Li3PS4 (I-42m), (100) surface, 8.4 Å film
functional: DFT (LDA)
calculated minimum direct energy gap: 1.817 eV

Na4HF3 (Pm-3m)
functional: rev-vdW-DF2
calculated VBM–CBM gap: 5.30 eV

MgHgI4 (P21/m)
functional: PBE+D3(BJ)
remark: doubtful
direction-averaged hole mass mh (harmonic mean): 0.694 m0

GaAlN2 (Pmn21), substitutional O impurity at the N site (next to 1 Al and 3 Ga), 1 in 16
functional: DFT-PBE
remark: doubtful: it includes the strain energy of another functional's geometry
substitution energy: -0.51 eV

CdHg2ZnTe4 (I-4), substitutional In impurity at the Cd site, 1 in 4
functional: r²SCAN+D4+SOC
remark: doubtful: it includes the strain energy of another functional's geometry
substitution energy: 0.87 eV

SnZnSe2 (R3m), freestanding sheet, 2 layers
functional: PBE+D3
remark: doubtful
electron affinity χ: 5.68 eV

HgMg2ZnS2Se2 (Amm2)
functional: DFT-PBEsol
V/N: 24.0 Å^3/atom

D03 Fe3Ni, (110) face, 6.0 Å film
functional: DFT-PBEsol
magnetization M: 2.17 μB/atom

B20 rhodium germanide, (001) face, 9.7 Å film
functional: DFT-PBE
average DOS within approximately ±0.2 eV of the Fermi level: 0.541 states/eV per atom

rocksalt hafnium nitride (Fm-3m), (001) face, 6.8 Å film
functional: DFT-PBE
work function: 2.32 eV
expt.: HfN (Fm-3m): work function = 3.7 eV

AgMg3, film, in (0001) orientation,, about 12 Å thick, with Li for the outermost Ag
functional: DFT-PBE
work function: 3.39 eV

Ni2InSb (Pmn21)
functional: SevenNet-0 (machine-learned potential)
remark: without LO-TO splitting
highest Γ-point phonon frequency: 207 cm⁻¹

NaSb (P21/c), (001) face, 16.4 Å film
functional: SevenNet-0 (machine-learned potential)
surface energy γ: 0.14 J/m²

WGeSi (Cmcm), (010) face, 4.0 Å film
functional: PET-MAD-S 1.6 (machine-learned potential)
surface energy γ: 1.50 J/m²

antiperovskite Ca3NBi
functional: DFT-PBEsol
incompressibility: 59 GPa

gamma-CuBr (F-43m), (110) surface, 10.1 Å film
functional: DFT-PBE
surface energy γ: 0.02 J/m²

HfTiSi2 (P21/m), (010) face, 5.6 Å film
functional: PET-OMAD-S (machine-learned potential)
surface energy γ: 2.04 J/m²

HfTiS6, sheet
functional: DFT-r2SCAN
remark: doubtful
electron affinity χ: 4.90 eV

InGa3P4 (R3m), neutral antisite Ga on the P sublattice (site 3 of 4), 32-atom cell, from the pure elements
functional: PET-OMat-S+D3(BJ) (machine-learned potential)
E_f: 2.36 eV

GaSb (gallium antimonide), film, in (110) orientation,, about 9 Å thick, with P for the outermost Sb
functional: DFT (LDA)
electron affinity χ: 4.83 eV

SiSn (Imm2), (100) face, 8.4 Å film, hydrogen-capped
functional: DFT-PBEsol
surface formation energy with respect to the bulk and H2 molecules: 0.218 J/m²

Cd2HgSTe2 (Imm2), (010) surface, 6.7 Å film
functional: r²SCAN+rVV10
ionization potential: 5.41 eV

Pb2SSe (C2/m), (010) face, 6.3 Å film
functional: DFT-PBEsol
remark: doubtful: it includes the strain energy of another functional's geometry
surface energy γ: 0.67 J/m²

YSc2In2N5 (C2/m)
functional: MACE-MPA-0 (machine-learned potential)
V/N: 12.7 Å^3/atom

TaNbN2 (P-6m2), neutral Ta vacancy, 36-atom cell
functional: DFT (LDA)
average DOS within approximately ±0.4 eV of the Fermi level: 0.194 states/eV per atom

SnGe4STe4 (R3m), (11-20) surface, 6.3 Å film
functional: DFT-PBEsol
surface energy γ: 0.44 J/m²

CoNiTe2 (P-3m1), substitutional Sb impurity at the Te site, 16.7% Sb
functional: DFT-PBE
average DOS within approximately ±0.4 eV of the Fermi level: 0.793 states/eV per atom

ZrMoN2 (P-6m2), (11-20) face, 8.8 Å film
functional: PET-OMat-S (machine-learned potential)
surface energy γ: 1.81 J/m²

Fe3C (iron carbide), film, in (100) orientation,, about 8 Å thick, with Os for the outermost Fe
functional: revPBE
magnetization M: 1.27 μB/atom

Co2AlSi2 (P-3m1), (11-20) face, 5.8 Å film
functional: DFT-PBEsol
calculated VBM–CBM gap: 0.00 eV

fluorite cadmium fluoride, (111) face, 15.6 Å film
functional: DFT-PBEsol
electron affinity χ: 5.21 eV
expt.: CdF2 (fluorite, Fm-3m): electron affinity = 4 eV (single crystal, photoemission yield)

BaSr3S4 (Pm-3m)
functional: DFT-PBEsol
calculated VBM–CBM gap: 2.22 eV